formula & symmetry & functional & absorption of a small sphere in water (400 to 700 nm) [μm²/μm³] & absorption of a small sphere in water (700 to 1350 nm) [μm²/μm³] \\
\hline
NbPd$_2$Pt$_5$ & I4/mmm & r2SCAN meta-GGA & 11 & 2.6 \\
Cr2NiRh2 & C2/m & r2SCAN meta-GGA & 9.1 & 2.3 \\
Au$_6$In & P4/mmm & r2SCAN meta-GGA & 27 & 2.0 \\
CuPd$_5$Zn$_4$ & P4/mmm & r2SCAN meta-GGA & 24 & 5.0 \\